Calculated properties

compound	space group	system	functional	remark	adsorption energy of NH3 calculated with the RPBE functional [eV]
apatite-type Pb5V3O12F	-	(0001) facet	RPBE	relaxed again to a volume 11% larger than its try's	-0.37
BiAlO2 (bismuth aluminum oxide)	P63/mmc, hexagonal	(10-10) facet	RPBE	-	-0.54